Computed values

At the PET-MAD-S 1.6 (machine-learned potential) level, PtPdGe2 in Pmn21 shows a bulk modulus of 130 GPa.
At the PBE0@PBE level, the (001) surface of RuTe2 in Pa-3 (9.7 Å film) shows an ionisation energy of 5.69 eV.
At the DFT (r2SCAN) level, a neutral As-on-In antisite (site 2 of 2) in In2Ga3AlAs6 in P1 (24-atom cell, from the pure elements) shows an E_f of 1.94 eV.
According to optB88-vdW, a (110)-oriented film of strontium fluoride (about 8 Å thick, with Ca for the outermost Sr) has an ionisation energy of 7.12 eV.